DFT results

silanol-terminated SiO$_2$ (α-cristobalite, (101) face) with 4.9 single ≡Si–OH sites per nm², surface O atom (bonded to Si, and to Al of the adsorbate; 0.3 Å below the adsorbate-free surface's top heavy atom) beside the adsorbed product of the step O-AlMe2* + NH3 → O-AlMe(NH2)* + CH4 (earlier: AlMe3 monomer binds at O-H and loses Me as CH4), adsorption density 0.61 nm⁻²
functional: HSE06 ΔSCF on r2SCAN+rVV10 geometries
remark: its lab check passed, but had no case like this; the product may have lower forms
O 1s binding energy (referenced to the vacuum level of the adsorbate-free surface, calibrated to one measured line): 536.66 eV
O 1s binding energy shift relative to the substrate peak: -1.29 eV

hydroxylated ($\bar{1}$11) surface of monoclinic HfO$_2$ with 2.3 terminal and 2.3 bridging OH groups per nm², O atom (bonded to H and C; accepting an H bond from O) of intact adsorbed hexafluoroacetylacetone (enol), adsorption density 0.76 nm⁻²
functional: r2SCAN ΔSCF on r2SCAN+rVV10 geometries
remark: its lab check passed, but had no case like this; at best metastable, as a reacted form is lower; a bond of the surface opens
O 1s binding energy (referenced to the vacuum level of the adsorbate-free surface, calibrated to one measured line): 538.76 eV
O 1s binding energy shift relative to the substrate peak: 3.55 eV
initial-state term of ΔE$_B$(O 1s) relative to the substrate line: 1.96 eV
core-hole screening contribution to the O 1s BE shift relative to the substrate signal: 1.59 eV